First-principles data

Task: estimate the r²SCAN result for (100) cleavage with Sc replacing Cu atoms at the fracture plane in copper (Cu) (space group Fm-3m, #225) (3.92 Sc per nm² or 1 per 4 primitive cells of the plane, neutral cell, cut between atomic planes 1.79 Å apart) (remark: not checked against measurements).
Answer: change in unrelaxed cleavage energy per Sc atom with respect to the pristine crystal -0.13 eV, peak tensile stress in unrelaxed cleavage 21.9 GPa and relative change in cohesive strength (peak traction) vs. the pure crystal -6.9 %